When AsH3 adsorbed on a-SiO2 with a surface OH coverage of 4.1 per nm² (1.45 nm² cell) is calculated with transition-state theory on optB88-vdW//r²SCAN+rVV10 (remark: not checked against measurements; one patch of a glass that a learned potential made; the slab has a lower form), the Arrhenius E_des for intact molecular desorption at 250 °C is 0.38 eV, the lg(k_des/s⁻¹), molecular desorption, T = 150 °C is 10.1, the lg(k_des/s⁻¹), molecular desorption, T = 250 °C is 11.0, the lg(k_des/s⁻¹), molecular desorption, T = 350 °C is 11.6 and the lg(k_des/s⁻¹), molecular desorption, T = 450 °C is 11.9.